Task: estimate the r2SCAN+U result for AlCrV2O6 [R3].
Answer: Cr NQCC (absolute value) 1.04 MHz and highest Cr NQR frequency 0.522 MHz

Task: estimate the r2SCAN+U result for Mn3O4 [I41/amd].
Answer: in-plane (ab) electron effective mass 1.0 m_0 and electron effective mass along the c axis 6.5 m_0

Task: estimate the HSE result for Ce₄CuOS₆ [P6₃mc, no. 186].
Answer: theoretical lowest direct bandgap 0.28 eV

Q: What does r²SCAN give for Sc5P4O [I4]?
A: The elastic stiffness C16 is 1.9 GPa.

Task: estimate the r2SCAN+rVV10 result for Ti₄NbTe₈ [C2/m, no. 12].
Answer: net magnetization 0.10 T and spin polarization ratio at the Fermi level 58 %

Task: estimate the r²SCAN result for ScTl [P4/mmm, no. 123].
Answer: principal EFG component V_zz at the Sc site 1.31 ×10²¹ V/m², η_Q(Sc) 0.00, Sc NQCC (absolute value) 6.97 MHz, highest Sc NQR frequency 1.49 MHz, principal EFG component V_zz at the Tl site -35.0 ×10²¹ V/m² and η_Q(Tl) 0.00

Q: What does r2SCAN+rVV10 give for C₁₇H₁₃FN₂OS [P1̄, no. 2]?
A: The nearest-neighbour C–S distance is 1.66 Å.

Q: What does r²SCAN give for Ca₃Be₂TiSi₂As₆O₂₀ [P3̄c1, no. 165]?
A: The Be NQCC (absolute value) is 0.119 MHz, the highest Be NQR frequency is 0.059 MHz, the principal EFG component V_zz at the Ti site is -1.32 ×10²¹ V/m², the η_Q(Ti) is 0.00, the Ti NQCC (absolute value) is 7.91 MHz and the highest Ti NQR frequency is 1.69 MHz.